Au₂In₆Sn [P3̄m1], -2.4% (0001) biaxial strain
functional: r2SCAN meta-GGA
calculated band-gap energy: 0.0 eV

ZnSO₄ [F4̄3m]
functional: GGA-PBEsol
calculated band-gap energy: 4.5 eV

Al₄B₄Sb₅As₃ [P3m1]
functional: WC
calculated band-gap energy: 0.0 eV

NbSiC2 [P3m1], +2.4% uniaxial strain along [0001]
functional: r2SCAN meta-GGA
calculated band-gap energy: 0.0 eV

LiGaZr2O6 [P4/mmm]
functional: GGA-PBE
calculated band-gap energy: 0.0 eV

Ta₆GeSi [Pm3̄]
functional: r2SCAN meta-GGA
calculated band-gap energy: 0.0 eV

NaPSe2 [C2/m]
functional: HSE06@PBE
calculated band-gap energy: 1.2 eV

RbAuSe [Cmcm], +1.6% biaxial strain in the (100) plane
functional: HSE06@PBE
calculated band-gap energy: 2.5 eV